| Compound | Symmetry | System | Theory | Strain normal to the shear plane at 21% shear strain [%] | Strain normal to the shear plane at 24.5% shear strain [%] | Strain normal to the shear plane at 28% shear strain [%] | Strain normal to the shear plane at 30.2% shear strain [%] | Strain normal to the shear plane at 31.5% shear strain [%] | Strain normal to the shear plane at 32.4% shear strain [%] |
|---|---|---|---|---|---|---|---|---|---|
| C | Fd-3m | under a constant hydrostatic tension of 2 GPa, in shear on (111) along [11-2], other stresses relaxed, stress and strain counted from the hydrostatic state | DFT (r2SCAN) | 1.6 | 2.0 | 2.5 | 2.8 | 2.9 | 3.0 |